Simulation summary

Ni₃AgCu₂ (space group P3m1) / DFT-LDA / net magnetic moment μ: 0.16 μ_B/atom
Rh₄Fe (space group R3̄m), at p = 4 GPa / r²SCAN / net magnetic moment μ: 0.67 μ_B/atom
Ba2MnTaO6 (space group I4/mmm) / r²SCAN / net magnetic moment μ: 0.00 μ_B/atom
Sc₃RhCo₂ (space group I4/mmm), I4/mmm-type order, 56% pairs of dissimilar atoms / r²SCAN / net magnetic moment μ: 0.12 μ_B/atom
WVSSe2Te (space group P3m1) / rev-vdW-DF2 / net magnetic moment μ: 0.13 μ_B/atom
MnIrNiAl (space group Pmmm) / rMS-RPBEl / net magnetic moment μ: 1.11 μ_B/atom
IrPt₄Ag₃ (space group P3m1) / DFT-LDA (remark: doubtful) / net magnetic moment μ: 0.00 μ_B/atom
CoIn (space group C2/m) / AM05 / net magnetic moment μ: 0.54 μ_B/atom